DFT results

Ga3AlPAs3 (space group #156), +1% biaxial strain in the (0001) plane / HSE / strain component in the direction normal to (0001) -0.374 %
Mg2SSe (space group #166), +0.5% biaxial strain in the (0001) plane / r²SCAN / strain component in the direction normal to (0001) -0.255 %
Na2LiRhH6 (space group P-3m1), -1.6% biaxial strain in the (0001) plane / HSE / strain component in the direction normal to (0001) -0.069 %
Be3ZnS2Se2 (space group #160), -3% biaxial strain in the (0001) plane / r²SCAN / strain component in the direction normal to (0001) 1.324 %
Ga2AlP3 (space group #156), +1% biaxial strain in the (0001) plane / r²SCAN / strain component in the direction normal to (0001) -0.429 %
Ga4Se3S (space group #186), -1.2% biaxial strain in the (0001) plane / r2SCAN+D3(BJ) / strain component in the direction normal to (0001) 0.660 %
AuAlS2 (space group #166), -1% biaxial strain in the (0001) plane / r²SCAN / strain component in the direction normal to (0001) 0.293 %
HfCu2 (space group #191), +2.25% biaxial strain in the (0001) plane / r²SCAN / strain component in the direction normal to (0001) -2.645 %
zirconium diselenide (ZrSe2) (space group #166), +0.75% biaxial strain in the (0001) plane / HSE06+D3 / strain component in the direction normal to (0001) -0.379 %
1T-silicon ditelluride, +2.4% biaxial strain in the (0001) plane / r2SCAN+rVV10 / strain component in the direction normal to (0001) -2.195 %
In3Al2PSb4 (space group #160), +2% biaxial strain in the (0001) plane / r²SCAN / strain component in the direction normal to (0001) -1.054 %
NaLi2BiI6 (space group #146), +3% biaxial strain in the (0001) plane / r²SCAN / strain component in the direction normal to (0001) -2.312 %